First-principles data

| Compound | Space group | Theory | Result |
|---|---|---|---|
| Rb3Nb2AsSe11 | Cc | vdW-DF3-opt2 | length of lattice vector a 15.000 Å; b-axis length 13.185 Å; unit cell dimension c 9.965 Å; unit cell parameter beta 99.43 degrees |
| strontium magnesium fluoride | P21 | r2SCAN0 | length of lattice vector a 7.430 Å; b-axis length 16.798 Å; unit cell dimension c 7.764 Å; unit cell parameter beta 105.01 degrees |
| CsBiGeS4 | P21/c | revPBE | enthalpy of formation -0.63 eV atom⁻¹ |
| CaCuP2O7 | P21/c | HSE06+D3 | theoretical E_gap 4.29 eV |